Crystal & Symmetry & Theory & Density of states within about 0.2 eV of the Fermi level [states/eV per atom] \\
\hline
monoclinic Au₃BiTe₄ & C2/m, monoclinic & r2SCAN & 0.308 \\